compound  symmetry  functional  formation energy per atom [eV atom⁻¹]
V3Cr2Se6  R3, no. 146  DFT-r2SCAN  -0.94